Computed values

transition-state theory on optB88-vdW//r²SCAN+rVV10 predicts that the reaction C2H5S2* → C2H4S + S* + H* at a full inhibitor layer of 1,2-ethanedithiol (bound by ethanedithiol → C2H5S2* + ½ H2; 3.4 per nm²) on clean TiN (100) facet (1.78 nm² surface unit cell) (remark: r2SCAN+rVV10 missed its lab check on layers' densities and losses; with estimated vibrations) has a log10 of the forward rate constant in s⁻¹ at 250 °C of -6.9.
transition-state theory on HSE06-D3(BJ)//r²SCAN+rVV10 gives the reaction C6H5FN* + H* → FC6H4NH2 at a full inhibitor layer of FC6H4NH2 (bound by FC6H4NH2 + OH* → C6H5NF* + H2O; 3.3 per nm²) on a-HfO2 slab with 6.7 surface OH per nm² (1.19 nm² surface unit cell) (remark: r2SCAN+rVV10 missed its lab check on layers' densities and losses; one patch of a glass that a learned potential made; with estimated vibrations) a log10 of the forward rate constant in s⁻¹ at 250 °C of 2.6.